Computed values

Crystal & System & Method & Remark & Bader charge on the reacting O atom in the transition state [e] & Bader charge on the reacting H atom in the transition state [e] & Bader charge on the reacting Hf atom in the transition state [e] & Bader charge on the reacting N atom in the transition state [e] \\
\hline
a-SiO₂ with an OH site density of 4.1 sites/nm² & reaction O-H* + HfCp(NMe2)3 → O-Hf(C5H5)(NMe2)2* + HNMe2 (HfCp(NMe2)3 = (cyclopentadienyl)tris(dimethylamido)hafnium) at a full inhibitor layer of butyl(dimethylamino)dimethylsilane (bound by SiMe2(nBu)(NMe2) + H* → SiC6H15* + C2H7N; 2.1 per nm²), less one molecule per cell,, 1.45 nm² supercell & r²SCAN+rVV10 & an unconfirmed saddle; one patch of a glass that a learned potential made; the slab has a lower form & -1.54 & 0.58 & 2.35 & -1.23 \\